{"compound": "Ga2GeO6Si", "space_group": "P31m, #157", "system": "at a pressure of 3 GPa", "method": "HSE06", "volume change [%]": -2.041}
{"compound": "chalcopyrite copper indium sulfide", "space_group": "I-42d, #122", "system": "at a pressure of 6 GPa", "method": "HSE06", "volume change [%]": -7.108}
{"compound": "CaIn2Sb", "space_group": "P4/mmm, #123", "system": "at a pressure of 4.5 GPa", "method": "r²SCAN", "volume change [%]": -9.423}
{"compound": "Ti3Co2Cu2", "space_group": "I4/mmm", "system": "at 6 GPa", "method": "PBEsol", "volume change [%]": -3.429}